formula; system; theory; remark; result
bare β-Si3N4 (0001) surface; "surface N atom (bonded to H and 2 Si; 0.3 Å below the adsorbate-free surface's top heavy atom) beside reacted HF (split into F (on Si) and H (on N)), coverage 0.67 per nm²"; r2SCAN ΔSCF on r2SCAN+rVV10 geometries; "its lab check passed, but had no case like this; the surface is metastable, as it has a lower form; other products may be lower"; "N 1s XPS peak position on a binding-energy scale zeroed at the adsorbate-free surface's vacuum level and calibrated with one measured line 403.65 eV; N 1s CLS relative to the substrate component 1.02 eV; initial-state contribution to the substrate-referenced nitrogen 1s binding-energy shift 0.39 eV; N 1s final-state shift vs. the substrate line 0.63 eV"
α-cristobalite SiO2(101) with 4.9 single silanols per nm²; "N atom (in C7H12HfNO; bonded to 2 C and Hf) of the adsorbed product of the step O-Hf(C5H5)(NMe2)2* + H2O → O-Hf(C5H5)(NMe2)(OH)* + HNMe2 (earlier: HfCp(NMe2)3 binds at O-H and loses NMe2 as HNMe2), coverage 0.61 per nm²"; r2SCAN ΔSCF on r2SCAN+rVV10 geometries; "its lab check passed, but had no case like this; the product may have lower forms"; N 1s XPS peak position on a binding-energy scale zeroed at the adsorbate-free surface's vacuum level and calibrated with one measured line 403.48 eV